Relaxed structures from a DFT study of F on As's site in In3AlAs4 (P-43m)

They can include metastable forms and reference structures, such as a clean host or a free molecule. Learned potentials proposed many of the starting structures, and made any amorphous part.

A periodic cell (Al6As23FIn18, charge +2), relaxed in r2SCAN+rVV10 with forces of up to 0.48 eV/Å left:
48
Lattice="-5.9727 -5.9727 5.9727 -5.9727 5.9727 5.9727 -5.9727 0 -11.9455" pbc="T T T"
As -7.431 1.353 -7.427
In -8.702 -2.741 -6.243
Al -11.949 0.02 -5.966
Al -5.936 0.037 -5.953
In -8.997 2.978 -6.031
Al -11.966 -5.88 -5.874
F -11.105 -4.796 -4.787
As -10.496 1.417 -4.559
As -7.357 -1.401 -4.501
As -4.513 1.432 -4.527
In -11.958 2.97 -3.053
In -8.956 0.029 -2.983
In -2.977 -0.025 -2.972
In -5.969 2.977 -3.001
In -12.138 -2.885 -2.889
As -10.484 -1.458 -1.459
As -13.358 1.365 -1.473
As -16.527 -1.358 -1.366
As -4.553 -1.431 -1.435
As -7.392 1.431 -1.441
As -10.572 4.523 -1.446
In -8.952 -2.991 0.02
Al -11.9 0.003 -0.007
Al -5.974 -0.001 0.002
In -8.931 2.991 -0.009
As -13.37 -1.454 1.35
As -7.388 -1.442 1.422
As -1.449 -1.424 1.425
As -10.463 1.408 1.41
As -7.398 4.557 1.422
As -4.584 1.455 1.455
In -6.01 -3.065 2.943
In -3.056 -0.041 2.949
In -8.929 -0.025 2.989
In -11.875 2.958 2.953
In -5.989 3.034 3.023
In -14.684 -0.243 3.214
As -4.634 -1.471 4.528
As -10.527 -1.428 4.516
As -7.395 1.426 4.537
As -7.411 -4.559 4.552
As -13.323 1.478 4.563
In -9.014 -3.026 5.931
In -8.951 2.993 5.94
Al -11.917 -0.015 5.981
As -7.435 -1.452 7.333
As -10.485 1.427 7.377
In -9.001 -0.043 8.941

A periodic cell (Al6As23FIn18), relaxed in r2SCAN+rVV10 with forces of up to 0.38 eV/Å left:
48
Lattice="-5.9727 -5.9727 5.9727 -5.9727 5.9727 5.9727 -5.9727 0 -11.9455" pbc="T T T"
In -8.936 -0.064 -8.87
As -7.311 1.483 -7.486
As -10.452 -1.545 -7.235
Al -5.974 0.033 -6.014
In -8.93 3.01 -5.988
Al -11.921 -0.024 -5.943
In -9.062 -3.154 -5.56
F -11.133 -5.052 -5.121
As -4.601 1.513 -4.556
As -13.24 -1.537 -4.496
As -7.363 -1.404 -4.527
As -10.499 1.447 -4.525
In -11.556 -3.116 -3.094
In -8.909 0.04 -2.97
In -3.057 0.033 -3.042
In -11.95 3.018 -2.95
In -14.838 -0.056 -2.943
As -10.48 4.715 -1.559
As -10.445 -1.398 -1.395
As -4.514 -1.42 -1.42
As -7.37 1.473 -1.417
As -13.431 1.485 -1.323
In -8.966 3.081 -0.085
In -8.894 -2.966 0.041
Al -11.954 0.014 -0.003
Al -5.948 0.008 0.009
As -10.483 1.478 1.388
As -7.423 4.563 1.427
As -7.335 -1.426 1.477
As -13.481 -1.281 1.455
As -4.508 1.386 1.476
In -15.071 0.452 2.814
In -5.908 -3.004 3.039
In -11.998 -2.874 2.993
In -8.941 0.025 2.97
In -11.906 3.006 3.002
In -5.991 2.961 2.953
As -7.46 -4.552 4.481
As -4.554 4.506 4.503
As -10.478 -1.414 4.562
As -7.379 1.41 4.557
As -13.335 1.454 4.563
Al -6.131 5.845 5.842
In -8.93 -3.007 6.007
Al -11.929 -0.005 5.989
In -8.985 2.928 5.975
As -7.46 4.486 7.406
As -10.476 1.371 7.453

A periodic cell (Al6As23FIn18), relaxed in r2SCAN+rVV10 with forces of up to 0.34 eV/Å left:
48
Lattice="-5.9727 -5.9727 5.9727 -5.9727 5.9727 5.9727 -5.9727 0 -11.9455" pbc="T T T"
In -8.963 -0.075 -8.89
As -7.36 1.445 -7.454
As -10.463 -1.565 -7.251
Al -5.978 0 -6.017
In -8.935 3.02 -5.968
Al -11.921 -0.045 -5.941
In -8.993 -3.16 -5.658
F -11.184 -4.935 -5.203
As -4.625 1.505 -4.569
As -13.243 -1.565 -4.499
As -7.359 -1.435 -4.513
As -10.506 1.434 -4.534
In -3.089 0.012 -3.067
In -11.633 -3.139 -3.023
In -14.85 -0.077 -2.967
In -8.928 0.017 -2.983
In -11.932 3.024 -2.96
As -10.465 4.723 -1.577
As -10.445 -1.425 -1.391
As -4.52 -1.435 -1.42
As -13.398 1.445 -1.37
As -7.382 1.454 -1.432
In -8.964 3.075 -0.1
In -8.884 -2.998 0.038
Al -11.949 -0.009 0.005
Al -5.957 -0.001 0.001
As -10.479 1.47 1.381
As -7.424 4.547 1.427
As -7.34 -1.438 1.468
As -13.502 -1.26 1.472
As -4.525 1.388 1.468
In -15.136 0.542 2.763
In -5.924 -3.025 3.026
In -12.019 -2.876 2.985
In -8.946 0.011 2.964
In -11.908 2.966 3.023
In -5.998 2.955 2.97
As -7.495 -4.567 4.445
As -4.559 4.51 4.512
As -10.487 -1.427 4.555
As -13.349 1.413 4.558
As -7.382 1.388 4.563
Al -6.142 5.877 5.822
In -8.938 -3.021 5.991
Al -11.931 -0.017 5.988
In -8.97 2.931 5.976
As -10.474 1.367 7.44
As -7.445 4.501 7.401

A periodic cell (Al6As23FIn18, charge -2), relaxed in r2SCAN+rVV10 with forces of up to 0.59 eV/Å left:
48
Lattice="-5.9727 -5.9727 5.9727 -5.9727 5.9727 5.9727 -5.9727 0 -11.9455" pbc="T T T"
In -8.991 -0.105 -8.839
As -7.469 1.452 -7.379
As -10.387 -1.662 -7.186
Al -5.994 0.002 -6.038
Al -11.887 -0.13 -5.913
In -8.942 3.048 -5.915
In -8.833 -3.385 -5.61
F -11.462 -4.894 -5.159
As -4.62 1.526 -4.626
As -7.339 -1.418 -4.549
As -10.489 1.422 -4.545
As -13.166 -1.655 -4.422
In -3.122 0.005 -3.127
In -14.792 -0.092 -3.009
In -8.916 -0.005 -2.983
In -11.864 3.041 -2.998
In -11.547 -3.384 -2.893
In -5.948 -2.951 -2.938
As -10.431 4.767 -1.618
As -13.288 1.446 -1.494
As -10.478 -1.394 -1.388
As -4.501 -1.415 -1.394
As -7.371 1.466 -1.433
Al -0.271 -0.093 -0.199
In -9.018 3.068 -0.131
In -8.876 -2.93 0.013
Al -11.943 0 0
Al -5.942 0.038 0.017
As -10.503 1.49 1.406
As -7.431 4.516 1.407
As -7.312 -1.413 1.485
As -13.524 -1.211 1.507
As -4.502 1.406 1.485
In -15.239 0.809 2.661
In -12.026 -2.873 2.934
In -5.887 -3.009 3.05
In -8.953 0.027 2.968
In -5.974 2.974 3
As -7.55 -4.551 4.377
As -13.38 1.437 4.527
As -10.492 -1.436 4.557
As -7.35 1.356 4.584
In -8.895 -2.992 6.013
Al -11.967 -0.009 5.953
In -8.969 2.898 5.986
As -10.496 1.34 7.431
As -7.47 4.488 7.402
As -10.521 -1.405 10.51

A periodic cell (Al6As23FIn18, charge +1, atomic moments summing to 0.5 μB), relaxed in r2SCAN+rVV10 with forces of up to 0.35 eV/Å left:
48
Lattice="-5.9727 -5.9727 5.9727 -5.9727 5.9727 5.9727 -5.9727 0 -11.9455" pbc="T T T"
As -7.412 1.391 -7.413
As -10.542 4.574 -7.366
As -10.491 -1.514 -7.308
Al -11.91 0.011 -5.974
Al -5.927 0.027 -5.981
In -8.974 3.003 -5.979
In -8.882 -3.048 -5.853
F -11.118 -4.914 -4.978
As -7.332 -1.402 -4.527
As -10.506 1.44 -4.53
As -4.541 1.464 -4.54
In -14.932 -0.033 -2.972
In -8.913 0.021 -3.007
In -3.007 -0.017 -3.008
In -11.939 3.016 -2.977
In -12.052 -2.855 -2.855
As -10.487 4.641 -1.51
As -10.426 -1.411 -1.405
As -4.523 -1.419 -1.408
As -13.363 1.407 -1.422
As -7.384 1.446 -1.432
In -8.905 -3 0.037
Al -11.904 0.022 0.002
Al -5.96 0.011 0.011
Al -0.103 0.002 -0.019
In -8.939 3.036 -0.05
As -13.363 -1.401 1.391
As -7.366 -1.425 1.449
As -10.473 1.466 1.411
As -7.394 4.551 1.425
As -4.544 1.422 1.47
In -14.858 0.123 2.925
In -11.942 -2.953 2.996
In -5.952 -3.004 3.004
In -3.01 -0.075 2.997
In -8.936 0.003 2.981
In -11.895 2.998 2.998
In -5.975 3.008 3.003
As -7.435 -4.55 4.503
As -7.38 1.423 4.544
As -10.5 -1.414 4.552
As -13.314 1.457 4.568
In -8.98 -3.034 5.956
Al -11.917 -0.001 5.994
In -8.949 2.965 5.961
As -7.393 -1.444 7.349
As -10.485 1.423 7.416
As -7.418 4.52 7.4

A periodic cell (Al6As23FIn18, charge +2), relaxed in HSE06 with forces of up to 0.38 eV/Å left:
48
Lattice="-5.9727 -5.9727 5.9727 -5.9727 5.9727 5.9727 -5.9727 0 -11.9455" pbc="T T T"
As -7.428 1.359 -7.404
In -8.695 -2.732 -6.24
Al -11.946 0.025 -5.96
In -8.999 2.975 -6.012
Al -11.932 -5.95 -5.915
Al -5.923 0.048 -5.928
F -10.944 -4.989 -4.866
As -7.351 -1.393 -4.497
As -10.507 1.425 -4.545
As -4.5 1.439 -4.498
In -8.948 0.044 -2.98
In -2.959 -0.017 -2.957
In -11.966 2.971 -3.028
In -12.197 -2.763 -2.75
As -13.374 1.367 -1.458
As -10.454 -1.414 -1.4
As -4.536 -1.416 -1.415
As -7.392 1.448 -1.433
As -10.57 4.525 -1.428
Al -11.901 0.032 0.029
Al -5.982 0.003 0.006
In -8.938 2.991 0.006
In -8.942 -2.995 0.054
As -13.368 -1.451 1.368
As -7.385 -1.435 1.445
As -1.439 -1.436 1.427
As -10.475 1.438 1.449
As -4.575 1.447 1.442
As -7.406 4.557 1.426
In -3.032 -0.023 2.934
In -11.927 -2.985 2.992
In -6.004 -3.042 2.97
In -8.936 -0.022 2.999
In -11.881 2.986 2.997
In -5.999 3.006 2.996
In -14.711 -0.239 3.204
As -10.518 -1.422 4.537
As -4.606 -1.445 4.529
As -7.399 1.428 4.539
As -7.391 -4.554 4.571
As -13.344 1.474 4.564
As -4.568 4.56 4.56
In -9.001 -3.027 5.939
In -8.948 2.988 5.95
Al -11.929 -0.002 5.986
As -7.429 -1.444 7.352
As -10.501 1.45 7.388
In -9.018 -0.026 8.931
